DFT results

EtSH adsorbed on amorphous HfO2 with 6.7 OH per nm², coverage 0.84 per nm², intact by r2SCAN+rVV10 (remark: one small patch, and a learned potential made the glass) → shortest bond from adsorbate S to surface Hf 2.97 Å